DFT results

crystal, space group, system, functional, film refractive index at 365 nm, film extinction coefficient at 365 nm
PbSc2Te3Se, Pnma, "gap: G0W0, wavelength: 365, period: 100, width: 30, height: 150", "r2SCAN with the gap of G0W0@r2SCAN, with independent particles", 3.77, 2.35